formula & space group & case & functional & remark & result \\
\hline
Ba$_{2}$La$_{2}$O$_{5}$ & #14 & -0.75% biaxial strain in the (001) plane & DFT-r2SCAN & - & length of lattice vector a 7.235 Å; lattice parameter b 7.102 Å; cell length c 7.098 Å; ρ 6.494 g/cm^3; mean distance to the closest neighbouring atom 2.416 Å; min. La–1NN distance 2.260 Å \\
CoGaAl$_{2}$ & #63 & - & PET-OMat-S (machine-learned potential) & without LO-TO splitting & ω$_{max}$(Γ) 395 cm-1 \\